First-principles data

Cu + Cd system (two neutral atoms in free space), in the lowest electronic state located by scalar-relativistic r2SCAN -> ε_HOMO(R = 0.3 Å) -2.71 eV, ε_HOMO(R = 0.35 Å) -5.19 eV, ε_HOMO(R = 0.4 Å) -6.37 eV, ε_HOMO(R = 0.45 Å) -5.49 eV, ε_HOMO(R = 0.5 Å) -5.10 eV, ε_HOMO(R = 0.6 Å) -4.03 eV
an isolated pair of neutral Pd and Tl atoms, lowest electronic state found by scalar-relativistic r2SCAN -> ε_HOMO(R = 1.5 Å) -3.67 eV, ε_HOMO(R = 1.6 Å) -3.78 eV, ε_HOMO(R = 1.8 Å) -3.93 eV, ε_HOMO(R = 2 Å) -4.01 eV, ε_HOMO(R = 2.2 Å) -4.08 eV, ε_HOMO(R = 2.4 Å) -4.09 eV
an isolated pair of neutral Br and Cd atoms, lowest electronic state found by scalar-relativistic r2SCAN -> ε_HOMO(R = 2.2 Å) -5.46 eV, ε_HOMO(R = 2.4 Å) -5.76 eV
P + Se system (two neutral atoms in free space), in the lowest electronic state located by scalar-relativistic r2SCAN -> ε_HOMO(R = 1.1 Å) -2.55 eV, ε_HOMO(R = 1.2 Å) -2.67 eV, ε_HOMO(R = 1.3 Å) -2.86 eV, ε_HOMO(R = 1.4 Å) -3.10 eV, ε_HOMO(R = 1.5 Å) -3.38 eV, ε_HOMO(R = 1.6 Å) -3.67 eV
Br + Rh system (two neutral atoms in free space), in the lowest electronic state located by scalar-relativistic r2SCAN (remark: the basis may hold a barely bound electron too tightly) -> ε_HOMO(R = 0.35 Å) -0.22 eV, ε_HOMO(R = 0.4 Å) -0.98 eV
C + Tl system (two neutral atoms in free space), in the lowest electronic state located by scalar-relativistic r2SCAN -> ε_HOMO(R = 0.5 Å) -6.15 eV, ε_HOMO(R = 0.6 Å) -5.31 eV, ε_HOMO(R = 0.7 Å) -5.20 eV, ε_HOMO(R = 0.8 Å) -5.26 eV, ε_HOMO(R = 0.9 Å) -5.35 eV, ε_HOMO(R = 1 Å) -5.46 eV
K + Hf system (two neutral atoms in free space), in the lowest electronic state located by scalar-relativistic r2SCAN -> ε_HOMO(R = 2.2 Å) -2.51 eV, ε_HOMO(R = 2.4 Å) -2.43 eV, ε_HOMO(R = 2.6 Å) -2.33 eV, ε_HOMO(R = 2.8 Å) -2.24 eV, ε_HOMO(R = 3 Å) -2.16 eV
Co + Nb system (two neutral atoms in free space), in the lowest electronic state located by scalar-relativistic r2SCAN -> ε_HOMO(R = 2 Å) -3.63 eV
Ge + Se system (two neutral atoms in free space), in the lowest electronic state located by scalar-relativistic r2SCAN -> ε_HOMO(R = 0.25 Å) -2.45 eV, ε_HOMO(R = 0.3 Å) -2.58 eV, ε_HOMO(R = 0.35 Å) -3.54 eV, ε_HOMO(R = 0.4 Å) -5.49 eV, ε_HOMO(R = 0.45 Å) -3.91 eV, ε_HOMO(R = 0.5 Å) -3.23 eV
isolated system of two neutral antimony atoms, in the lowest electronic state located by scalar-relativistic r2SCAN -> ε_HOMO(R = 1.4 Å) -4.43 eV, ε_HOMO(R = 1.5 Å) -4.73 eV, ε_HOMO(R = 1.6 Å) -5.02 eV, ε_HOMO(R = 1.8 Å) -5.54 eV, ε_HOMO(R = 2 Å) -5.95 eV, ε_HOMO(R = 2.2 Å) -6.22 eV
Zn + Ru system (two neutral atoms in free space), in the lowest electronic state located by scalar-relativistic r2SCAN -> ε_HOMO(R = 2.2 Å) -4.26 eV, ε_HOMO(R = 2.4 Å) -4.36 eV
Y + Cs system (two neutral atoms in free space), in the lowest electronic state located by scalar-relativistic r2SCAN -> ε_HOMO(R = 0.8 Å) -3.28 eV, ε_HOMO(R = 0.9 Å) -3.27 eV, ε_HOMO(R = 1 Å) -3.15 eV, ε_HOMO(R = 1.1 Å) -3.23 eV, ε_HOMO(R = 1.2 Å) -3.55 eV, ε_HOMO(R = 1.3 Å) -3.37 eV
N + Al system (two neutral atoms in free space), in the lowest electronic state located by scalar-relativistic r2SCAN -> ε_HOMO(R = 1.3 Å) -6.44 eV, ε_HOMO(R = 1.4 Å) -6.11 eV, ε_HOMO(R = 1.5 Å) -6.19 eV
Te + Ta system (two neutral atoms in free space), in the lowest electronic state located by scalar-relativistic r2SCAN -> ε_HOMO(R = 1.5 Å) -4.44 eV, ε_HOMO(R = 1.6 Å) -4.43 eV, ε_HOMO(R = 1.8 Å) -4.13 eV, ε_HOMO(R = 2 Å) -4.16 eV, ε_HOMO(R = 2.2 Å) -4.36 eV
Br + Y system (two neutral atoms in free space), in the lowest electronic state located by scalar-relativistic r2SCAN -> ε_HOMO(R = 0.3 Å) -1.77 eV, ε_HOMO(R = 0.35 Å) -4.48 eV, ε_HOMO(R = 0.4 Å) -4.42 eV, ε_HOMO(R = 0.45 Å) -4.06 eV, ε_HOMO(R = 0.5 Å) -3.76 eV, ε_HOMO(R = 0.6 Å) -4.55 eV
Rh + W system (two neutral atoms in free space), in the lowest electronic state located by scalar-relativistic r2SCAN -> ε_HOMO(R = 1.5 Å) -3.89 eV, ε_HOMO(R = 1.6 Å) -3.91 eV, ε_HOMO(R = 1.8 Å) -3.95 eV, ε_HOMO(R = 2 Å) -3.94 eV
Mo + Re system (two neutral atoms in free space), in the lowest electronic state located by scalar-relativistic r2SCAN -> ε_HOMO(R = 0.35 Å) -3.63 eV, ε_HOMO(R = 0.4 Å) -3.18 eV, ε_HOMO(R = 0.45 Å) -2.76 eV, ε_HOMO(R = 0.5 Å) -3.20 eV, ε_HOMO(R = 0.6 Å) -3.30 eV, ε_HOMO(R = 0.7 Å) -3.56 eV
an isolated pair of neutral P atoms, lowest electronic state found by scalar-relativistic r2SCAN -> ε_HOMO(R = 0.125 Å) -4.89 eV, ε_HOMO(R = 0.15 Å) -5.46 eV, ε_HOMO(R = 0.2 Å) -6.08 eV, ε_HOMO(R = 0.25 Å) -6.23 eV, ε_HOMO(R = 0.3 Å) -6.95 eV, ε_HOMO(R = 0.35 Å) -7.11 eV
Kr + Pt system (two neutral atoms in free space), in the lowest electronic state located by scalar-relativistic r2SCAN -> ε_HOMO(R = 2.4 Å) -4.48 eV, ε_HOMO(R = 2.6 Å) -5.11 eV
an isolated pair of neutral Ar and Sn atoms, lowest electronic state found by scalar-relativistic r2SCAN -> ε_HOMO(R = 0.25 Å) -3.41 eV, ε_HOMO(R = 0.3 Å) -3.15 eV, ε_HOMO(R = 0.35 Å) -5.00 eV, ε_HOMO(R = 0.4 Å) -1.69 eV, ε_HOMO(R = 0.45 Å) -2.10 eV, ε_HOMO(R = 0.5 Å) -3.17 eV
Tc + Ru system (two neutral atoms in free space), in the lowest electronic state located by scalar-relativistic r2SCAN -> ε_HOMO(R = 0.7 Å) -4.15 eV, ε_HOMO(R = 0.8 Å) -3.72 eV, ε_HOMO(R = 0.9 Å) -4.20 eV, ε_HOMO(R = 1 Å) -3.80 eV, ε_HOMO(R = 1.1 Å) -3.64 eV, ε_HOMO(R = 1.2 Å) -3.69 eV
He + Co system (two neutral atoms in free space), in the lowest electronic state located by scalar-relativistic r2SCAN -> ε_HOMO(R = 0.05 Å) -4.58 eV, ε_HOMO(R = 0.07 Å) -4.15 eV, ε_HOMO(R = 0.1 Å) -3.52 eV, ε_HOMO(R = 0.125 Å) -3.10 eV, ε_HOMO(R = 0.15 Å) -5.41 eV, ε_HOMO(R = 0.2 Å) -5.41 eV
Ti + Ba system (two neutral atoms in free space), in the lowest electronic state located by scalar-relativistic r2SCAN -> ε_HOMO(R = 2.2 Å) -3.10 eV, ε_HOMO(R = 2.4 Å) -2.95 eV, ε_HOMO(R = 2.6 Å) -2.90 eV
Al + K system (two neutral atoms in free space), in the lowest electronic state located by scalar-relativistic r2SCAN -> ε_HOMO(R = 1.5 Å) -3.20 eV, ε_HOMO(R = 1.6 Å) -3.21 eV, ε_HOMO(R = 1.8 Å) -3.13 eV, ε_HOMO(R = 2 Å) -3.01 eV, ε_HOMO(R = 2.2 Å) -2.89 eV, ε_HOMO(R = 2.4 Å) -2.77 eV
an isolated pair of neutral Rh and Pd atoms, lowest electronic state found by scalar-relativistic r2SCAN -> ε_HOMO(R = 1.4 Å) -4.26 eV, ε_HOMO(R = 1.5 Å) -4.20 eV, ε_HOMO(R = 1.6 Å) -4.17 eV, ε_HOMO(R = 1.8 Å) -4.69 eV, ε_HOMO(R = 2 Å) -4.79 eV, ε_HOMO(R = 2.2 Å) -4.93 eV
Te + Re system (two neutral atoms in free space), in the lowest electronic state located by scalar-relativistic r2SCAN -> ε_HOMO(R = 0.4 Å) -5.44 eV, ε_HOMO(R = 0.45 Å) -5.26 eV, ε_HOMO(R = 0.5 Å) -5.72 eV, ε_HOMO(R = 0.6 Å) -3.55 eV, ε_HOMO(R = 0.7 Å) -2.47 eV, ε_HOMO(R = 0.8 Å) -3.07 eV
O + F system (two neutral atoms in free space), in the lowest electronic state located by scalar-relativistic r2SCAN (remark: the basis may hold a barely bound electron too tightly) -> ε_HOMO(R = 0.7 Å) -0.91 eV
an isolated pair of neutral Na and Mg atoms, lowest electronic state found by scalar-relativistic r2SCAN -> ε_HOMO(R = 2.4 Å) -2.90 eV, ε_HOMO(R = 2.6 Å) -2.93 eV, ε_HOMO(R = 2.8 Å) -2.96 eV, ε_HOMO(R = 3 Å) -3.00 eV
H + He system (two neutral atoms in free space), in the lowest electronic state located by scalar-relativistic r2SCAN -> ε_HOMO(R = 0.6 Å) -2.70 eV, ε_HOMO(R = 0.7 Å) -3.18 eV, ε_HOMO(R = 0.8 Å) -3.78 eV, ε_HOMO(R = 0.9 Å) -4.43 eV, ε_HOMO(R = 1 Å) -5.06 eV, ε_HOMO(R = 1.1 Å) -5.64 eV
H + Ti system (two neutral atoms in free space), in the lowest electronic state located by scalar-relativistic r2SCAN -> ε_HOMO(R = 1.2 Å) -3.19 eV, ε_HOMO(R = 1.3 Å) -3.29 eV, ε_HOMO(R = 1.4 Å) -3.39 eV
F + Nb system (two neutral atoms in free space), in the lowest electronic state located by scalar-relativistic r2SCAN -> ε_HOMO(R = 0.2 Å) -5.22 eV, ε_HOMO(R = 0.25 Å) -5.42 eV, ε_HOMO(R = 0.3 Å) -5.62 eV, ε_HOMO(R = 0.35 Å) -5.55 eV, ε_HOMO(R = 0.4 Å) -5.24 eV, ε_HOMO(R = 0.45 Å) -4.94 eV
an isolated pair of neutral Mg and Al atoms, lowest electronic state found by scalar-relativistic r2SCAN -> ε_HOMO(R = 0.35 Å) -5.25 eV, ε_HOMO(R = 0.4 Å) -5.61 eV, ε_HOMO(R = 0.45 Å) -5.94 eV, ε_HOMO(R = 0.5 Å) -6.37 eV, ε_HOMO(R = 0.6 Å) -4.92 eV, ε_HOMO(R = 0.7 Å) -4.81 eV